Simulation summary

Formula; Symmetry; Functional; Remark; ΔH_f [eV/atom]
Zn3Cu2O5; Immm, no. 71; PBEsol; -; -0.8
Cd3Pb3S2Se4; P3m1, no. 156; HSE06; -; -0.5
MgTiAu4; Cmmm, no. 65; MS-PBEl; -; -0.6
HgSnBi2; Fm-3m, no. 225; PBEsol; -; 0.1
Cu2HgPbS4; I-42m, no. 121; PBEsol; -; -0.2
SrNiSn3; I4mm, no. 107; SCAN; doubtful: it includes the strain energy of another functional's geometry; -0.5
BeZrIrAl; P-42m, no. 111; LDA; doubtful: it includes the strain energy of another functional's geometry; -0.5
Cr4IrCoSi2; P-4m2, no. 115; PBEsol; doubtful; -0.3
Ca2CoPt3; R-3m; MACE-MPA-0 (machine-learned potential); not the ground state; -0.7
BeCd4Te5; I-4, no. 82; r2SCAN; -; -0.5
ZrPdSi; P-62m, no. 189; r2SCAN; -; -1.0
K2PdS2; Immm; LDA; -; -1.1